Simulation summary

HSE06 hybrid DFT gives a Zr atom (bonded to 6 O at 1.96 to 2.24 Å; 2.5 Å from the defect's centre; 0.7 Å into the amorphous ZrO2 from the interface) at an O vacancy (charge +2; 0.9 Å into the amorphous Al2O3 from the interface) in a stack of amorphous ZrO2 on an amorphous Al2O3 substrate (remark: one small model of the interface; includes a wider rearrangement of the stack; atoms move off their sites) a ground-state intrinsic atomic orbital (IAO) charge on the zirconium atom of 1.63 e.
HSE06 hybrid DFT gives a Zr atom (bonded to 5 O at 2.00 to 2.37 Å and 1 H at 2.28 Å; bonded to the added H; 4.8 Å into the amorphous Hf0.5Zr0.5O2 from the SiO2/Hf0.5Zr0.5O2 interface nearest the channel's upper face) at interstitial H (charge -1; 4.4 Å into the amorphous Hf0.5Zr0.5O2 from the SiO2/Hf0.5Zr0.5O2 interface nearest the channel's lower face) in a stack of Hf0.5Zr0.5O2/SiO2 bilayer on (001) silicon (remark: one small model of the interface; includes a wider rearrangement of the stack) a ground-state intrinsic atomic orbital (IAO) charge on the zirconium atom of 1.59 e.
HSE06 hybrid DFT gives a Zr atom (bonded to 6 O at 2.02 to 2.33 Å; 2.3 Å from the defect's centre; 1.5 Å into the orthorhombic Hf0.5Zr0.5O2 from the interface) at an O vacancy (charge 0; 0.4 Å into the orthorhombic Hf0.5Zr0.5O2 from the interface) in a stack of orthorhombic Hf0.5Zr0.5O2(100) on amorphous SiO2 (remark: one small model of the interface; the alloy is an ordered stand-in) a ground-state intrinsic atomic orbital (IAO) charge on the zirconium atom of 1.54 e.